Computed values

the aqueous equilibrium [Pb(H2O)6]²⁺ + C2H3N3 ⇌ [Pb(C2H3N3)(H2O)5]²⁺ + H2O, ligand, in any protonation state: 1,2,4-triazole by r2SCAN-D4/SMD//B3LYP-D4 with 12 explicit outer waters (remark: the same calculation in ωB97M-V/SMD missed its lab check; the method's mean absolute error on like measurements is 1.9 log units) => log10 of the binding constant at 25 °C 1.5
a shorted capacitor of polar (Pca21) HfO2 (001) between Cu(111) electrodes, 8 cation planes thick, fcc Cu strained to fit the film, abrupt single-domain model, polarization counted from cubic fluorite, at the interface that the polarization points away from by r2SCAN+rVV10 (remark: not checked against measurements; the electrode is strained by up to 5.3%) => distance from the film's outermost cations to the electrode's first plane 2.83 Å, buckling of the electrode's first plane 0.40 Å, Bader charge of the nearer half of the electrode 2.36 e/nm², mean Bader charge of the film's outermost O -1.26 e, greatest height of the film's O beyond its outermost cations 1.35 Å